- an O vacancy with added 2 H near the interface of Al2O3 on As-terminated GaAs(001), 1.8 Å into the amorphous Al2O3 from interface 1, the upper As-terminated (001) face of GaAs against Al2O3: HSE (remark: one site in one model; the passivant doesn't stay bonded at the defect; its depth differs with its charge; this method missed its lab check) Fermi contact coupling of 27Al at the atom carrying the most spin, charge state +1 343.1 MHz
- the bcc W(110) / Mo-terminated A15 Mo3Al(001) junction, listed from the bottom up, matched at 14:4 surface cells, strained by up to 2.6%, close-packed rows parallel: r²SCAN (remark: an idealized interface; the two crystals' first layers interlock) interlayer distance, lower W to upper Mo3Al 0.43 Å
- 4H-carborundum (space group P6_3mc), interstitial Pt (Pt_{i}), 4H polytype, charge +2, atom: Pt with 3 C at 1.84 to 2.15 Å and 4 Si at 2.19 to 2.55 Å, part of the defect: r2SCAN ΔSCF (remark: such values missed their lab check, which had only other elements) Pt 4f core-level binding energy shift relative to interstitial Pt in charge state 0 1.87 eV, Pt 4f BE shift due to initial-state effects, relative to the Pt_i defect at q = 0 2.06 eV, final-state contribution to the Pt 4f core-level shift relative to interstitial Pt in charge state 0 -0.19 eV
- O dangling bond (backed by one Ge) with added H near the interface of GeO2 on Ge(111), distance from interface 2 into the amorphous GeO2: 5.3 Å: HSE (remark: one site in one model; a lower structure may be missing; not checked against measurements) ΔE_rxn for passivation (ref. molecular H2, EF at Ge midgap, neg. = exothermic) -2.21 eV
- monoclinic zirconium oxide, Au substituting for Zr (Au_{Zr}), charge 0, spin 1/2, about C1 symmetry, nucleus: O with 3 Zr at 2.08 to 2.18 Å, 2.71 Å from the atom with the most spin: HSE (remark: this charge is never the stable one) smallest-magnitude principal value of the ¹⁷O hyperfine tensor 0.50 MHz, ¹⁷O HFC principal value Aii (second largest in magnitude) 0.79 MHz, largest-magnitude principal value of the ¹⁷O hyperfine tensor -10.8 MHz, core spin-polarisation contribution to A_iso(¹⁷O) 3.00 MHz
- 4-layer stack of MoSi2N4 in AbBcBbA CaAbAaC AbBcBbA BcCaCcB stacking, bottom-up stacking notation, uppercase anions: optB86b-vdW (remark: not checked against measurements) ΔV (electrostatic potential averaged over atomic sites, layer 2 − layer 1, counted from the bottom) -131.0 mV, ΔV (electrostatic potential averaged over atomic sites, layer 3 − layer 2, counted from the bottom) 135.2 mV, ΔV (electrostatic potential averaged over atomic sites, layer 4 − layer 3, counted from the bottom) 134.2 mV
- the aqueous cleavage of the Si-O bond of SiH(SiH3)2-OH (a cluster model of silicon) by water (helped by H3PO4), 3 further explicit waters, etchant at 1 mol/L, associative path: LC-ωPBE-D3(BJ)/SMD//B3LYP-D4 (remark: this method missed its lab check; in ωB97M-V/SMD it lies below a neighboring minimum, so is no barrier from that side) relative Gibbs energy of TS2 (Si-O cleavage and H transfer, 25 °C, separated reactants = 0) 56.4 kJ mol⁻¹
- rutile tin(IV) oxide (space group P4_2/mnm), Zn substituting for Sn paired with Zn substituting for Sn (Zn_{Sn}–Zn_{Sn}), charge -3, spin 1/2, about Cs symmetry, nucleus: Zn with 6 O at 2.01 to 2.15 Å, part of the defect, 2.15 Å from the atom with the most spin: r2SCAN on HSE06 geometries CQ(⁶⁷Zn) 8.72 MHz, local spin population from Voronoi analysis 0.000 electrons
- clean Ni(111), Co atom (in C6H5CoO; bonded to 6 C, and to 2 Ni of the surface) of the adsorbed product of the step CoCp(CO)2 → Co(C5H5)(CO)* + CO*, at a coverage of 1.20/nm²: r2SCAN ΔSCF on r2SCAN+rVV10 geometries (remark: its lab check passed, but had no case like this; its calibration, in a metal, may not carry over; the product may have lower forms; about the mean of a spin-split line; less sure for a transition metal in a compound) Co 2p3/2 core-level binding energy relative to EF (calibrated against one experimental peak) 778.60 eV
- ScAl (space group Pm-3m), free-standing 3.1 nm thick (110) film, 13 atomic layers, 300 K, current along [001], by projection on atomic spheres: r²SCAN relative surface-state contribution to the ballistic conductance (states with over 75% weight within 5 Å of the surface) 32 %
- HfO2 (space group Pca21), F on O's site next to La on Hf's site, charge +1, spin 1/2, on the O site with 3 Hf at a mean 2.10 Å, about C1 symmetry, nucleus: Hf with 7 O at 2.01 to 2.33 Å, 2.09 Å from the atom with the most spin: HSE (remark: a lower, rearranged state exists; the electron may be partly the host's own; the isotropic part lacks core polarization) ¹⁷⁷Hf principal hyperfine coupling constant (smallest in magnitude) -22.7 MHz, intermediate-magnitude principal value of the ¹⁷⁷Hf hyperfine tensor -24.0 MHz, ¹⁷⁷Hf principal hyperfine coupling constant (largest in magnitude) -26.5 MHz
- one H atom on free-standing monolayer 1H-WS2 with two S vacancies, one in each face and as close as they can be, at the transition state for passing through: r2SCAN+rVV10 net spin magnetisation 1 μ_B
- Sc in place of one Rh atom 2.3 Å below the Al/Rh-terminated RhAl(110) surface: RPBE on rescaled rev-vdW-DF2 geometries (remark: the same calculation in rev-vdW-DF2 missed its lab check on pure metals) substitution energy of Sc for Rh relative to bulk Sc and bulk Rh 1.41 eV, segregation energy relative to the equivalent site 4.3 Å below the surface (negative if this site is favored) -0.89 eV
- Mo2C (space group Pbcn), Mn migration by the interstitial mechanism, axes a < c < b: RPBE on r2SCAN geometries (remark: not checked against measurements; a lower path may be missing) migration energy along [001] 0.92 eV, migration barrier in all three dimensions 0.92 eV, solution energy at the highest saddle point, relative to bulk Mn 4.74 eV
- interstitial hydrogen near the interface of amorphous Al2O3 on (-201) β-Ga2O3, 0.2 Å into the β-Ga2O3 from interface 1, bonded to 1 O at charge +1, bonded to 3 Al at charge -1: HSE (remark: one site in one model; one charge is only metastable; includes a wider rearrangement of the stack; not converged with the cell's size; this method missed its lab check; includes rebonding) mass-weighted distortion ΔQ (+1/-1) 15.2 amu^½ Å
- amorphous multicomponent oxide with In, Ga and Zn cations in a mole ratio of 3:1:2, O atom (bonded to 3 In and 1 Zn; 2.75 Å from the defect) at an O vacancy holding two H (charge 0; as two H on metals; the missing O was bonded to 4 In; nearest metals In at 2.1 Å, In at 2.2 Å, In at 2.5 Å, In at 2.5 Å and Ga at 3.6 Å): r²SCAN (remark: not checked against measurements; a learned potential made the glass; with the core hole its sign may differ) ΔEB(O 1s, initial state) with respect to the pristine-film O average 0.19 eV, initial-state contribution to the O 1s binding energy shift, referenced to the same atom with no defect present 0.34 eV
- β-gallia, Ir substituting for Ga (Ir_{Ga}), charge 0, on the Ga site with 6 O at 1.94 to 2.07 Å, atom: O with 3 Ga at 1.88 to 2.06 Å and 1 Ir at 2.08 Å, 2.1 Å from the defect: r2SCAN ΔSCF (remark: such values missed their lab check) O 1s core-level shift relative to the same site in the perfect crystal 0.25 eV, O 1s BE shift referenced to the mean over O sites in the pristine host 0.35 eV, initial-state O 1s binding-energy shift with respect to the corresponding site in the pristine crystal 0.39 eV, final-state contribution to the O 1s core-level shift relative to the same site in the perfect crystal -0.14 eV
- gas-phase dissociative electron attachment e⁻ + InPhCl2 → InCl2⁻ + Ph: CCSD(T)//ωB97X-D3(BJ) (remark: not checked against measurements) 0 K thermochemical limit for the reaction -0.17 eV
- reactant complex of the gas-phase protolysis MoH2(EtCp)2 + CH3OH → MoH(CH3O)(EtCp)2 + H2, singlet state: r2SCAN-D4//ωB97X-D3(BJ) (remark: not checked against measurements) enthalpy relative to the separated reactants at 298 K -30.7 kJ mol⁻¹
- gas-phase protolysis Ni(acac)2 + CH3CH(CH3)OH → Ni(CH3CH(CH3)O)(acac) + Hacac, Hacac: acetylacetone (enol), acac: acetylacetonate: collision-limit rate theory on r2SCAN-D4//ωB97X-D3(BJ) (remark: the same calculation in ωB97M-V missed its lab check on rates; no saddle was found, and the real rate may be far lower; a ground state's spin is unsure) log10 k∞ at 100 °C (upper limit, k∞ in cm³ molecule⁻¹ s⁻¹) -22.2, log10 k∞ at 200 °C (upper limit, k∞ in cm³ molecule⁻¹ s⁻¹) -19.4, log10 k∞ at 300 °C (upper limit, k∞ in cm³ molecule⁻¹ s⁻¹) -17.5, log10 k∞ at 400 °C (upper limit, k∞ in cm³ molecule⁻¹ s⁻¹) -16.3
- tetragonal moly disilicide (space group I4/mmm), brittle cleavage along a (001) sheet of Sn solutes occupying Si lattice sites, C11b structure, 2.44 Sn per nm² or 1 per 4 primitive cells of the plane, charge-neutral cell, cleaved between atomic planes 1.33 Å apart, Si-terminated on both sides: r²SCAN normal traction Tn at rigid opening δ = 0.25 Å 23.5 GPa, normal traction Tn at rigid opening δ = 0.45 Å 30.0 GPa, normal traction Tn at rigid opening δ = 0.6 Å 31.0 GPa, normal traction Tn at rigid opening δ = 0.65 Å 30.9 GPa, normal traction Tn at rigid opening δ = 0.9 Å 28.0 GPa, normal traction Tn at rigid opening δ = 1.4 Å 16.0 GPa
- the gas-phase ligand exchange Ta(CH3)2I3 + Al(CH3)3 → Ta(CH3)3I2 + Al(CH3)2I: r2SCAN-D4//ωB97X-D3(BJ) (remark: not checked against measurements) reaction enthalpy ΔHr (298 K) -19.0 kJ mol⁻¹
- MgSiO3 in the amorphous state, reaction Mg-O + H2 → Mg-H + H-O of one molecule with one Mg-O bond, reacting bond 2.02 Å, picked for a low product, attacked Mg CN(O) = 5, leaving O CN = 1 Si + 2 Mg, angles to the bond 91°/137°: r2SCAN+rVV10 (remark: not checked against measurements; a learned potential made the glass; other bonds change too; the search is unsure in glasses with a metal; counted from a lower form of the glass) relative energy ΔE of the reactant complex (free gas + empty glass = 0) 0.00 eV
- cubic AlOs (space group Pm-3m), freestanding 0.45 nm thick membrane with (100) surface orientation, made, 3 atomic layers thick, Al-terminated top and bottom, current in the [011] direction at 300 K: PBEsol on rescaled r2SCAN geometries (remark: not checked against measurements; the relaxation wasn't fully converged) ballistic electrical conductance per unit transverse length 3.23 G₀/nm, ballistic conductance per unit cross-sectional area 0.557 ×10¹⁵ S/m², ballistic conductance per unit area normalised by its bulk value 0.407, bulk-normalized conductivity (CRTA, same τ as bulk) 0.308, majority-spin ballistic conductance fraction G_maj/(G_maj + G_min) 72 %